Formula; Space group; Method; Pressure derivative of the average refractive index (dn/dP) [10⁻³ per GPa]; Maximum stress-optic coefficient [per TPa]; Largest longitudinal-mode acousto-optic figure of merit [10⁻¹⁵ s³/kg]
KTlO2; R-3m; DFT (r2SCAN); -5.03; 28.55; 19